r²SCAN+U predicts that FeMgGe2O6 [C2/c, monoclinic] has a calculated density of 4.76 g/cm³ and an E_hull (compound itself excluded from the hull) of -1 meV atom⁻¹. r2SCAN predicts that Zr3C2S [P6_3/mmc, hexagonal] has a calculated density of 6.19 g/cm³, an E_hull (compound itself excluded from the hull) of -7 meV atom⁻¹, an atomisation energy per atom of 7.25 eV atom⁻¹ and a density of states at the Fermi level of 0.18 per eV per atom. r²SCAN+rVV10 gives Nb12TlTe16 [Cm, monoclinic] a calculated density of 7.63 g/cm³, an E_hull (compound itself excluded from the hull) of -1 meV atom⁻¹, an atomisation energy per atom of 4.82 eV atom⁻¹ and a density of states at the Fermi level of 0.39 per eV per atom. r2SCAN predicts that GaCa3N3 [P6_3/m, hexagonal] has a calculated density of 3.44 g/cm³, an E_hull (compound itself excluded from the hull) of -8 meV atom⁻¹ and an atomisation energy per atom of 4.32 eV atom⁻¹.